compound & symmetry & method & remark & bulk over shear modulus & longitudinal sound speed [km/s] & transverse sound speed [km/s] & mean sound speed [km/s] & Debye temperature [K] & minimum lattice thermal conductivity [W/(m K)] & measured \\
\hline
C$_{7}$H$_{5}$KOS & C2/c & r2SCAN+rVV10 & - & 2.36 & 3.77 & 1.96 & 2.20 & 286 & 0.82 & - \\
NaCN phase III & - & r²SCAN & - & 1.98 & 5.01 & 2.75 & 3.07 & 364 & 0.93 & - \\
Zn3(AsO4)2·8H2O & C2/m & r2SCAN+rVV10 & - & 1.75 & 5.13 & 2.92 & 3.24 & 479 & 1.5 & - \\
hcp Tl & - & r²SCAN & metallic, and in good metals electrons carry most of the heat & 5.73 & 1.87 & 0.70 & 0.80 & 76 & 0.19 & longitudinal speed of sound = 1630 m/s (293 K), transverse speed of sound = 480 m/s, or 0.48 km/s, Debye temperature = 100 K (hexagonal) \\
inverse Heusler Fe2CoSi & F-43m & r²SCAN & metallic, and in good metals electrons carry most of the heat & 1.95 & 6.93 & 3.83 & 4.26 & 575 & 1.7 & - \\
PaBa$_{2}$K$_{3}$S$_{6}$ & C2/m & r2SCAN+rVV10 & - & 1.70 & 3.99 & 2.29 & 2.54 & 243 & 0.49 & - \\
C$_{9}$H$_{10}$NO$_{9}$Sm & P-1 & r2SCAN+rVV10 & - & 1.62 & 3.78 & 2.20 & 2.44 & 337 & 0.98 & - \\
Pd$_{2}$BaSb & Pmmn & r2SCAN+rVV10 & metallic, and in good metals electrons carry most of the heat & 2.86 & 3.28 & 1.60 & 1.80 & 182 & 0.42 & - \\
Sc$_{7}$S & Cmcm & r²SCAN & metallic, and in good metals electrons carry most of the heat & 1.66 & 6.04 & 3.49 & 3.87 & 408 & 0.91 & - \\
NbRu3Ge2 & P4/mmm & r²SCAN & metallic, and in good metals electrons carry most of the heat & 3.25 & 5.71 & 2.67 & 3.01 & 369 & 1.0 & - \\
Mg4P6ON12 & I-43m & r²SCAN & - & 1.77 & 9.62 & 5.46 & 6.07 & 801 & 2.2 & - \\
Pd$_{4}$FeNb & Cmmm & r²SCAN & metallic, and in good metals electrons carry most of the heat & 2.64 & 5.04 & 2.53 & 2.84 & 343 & 0.93 & - \\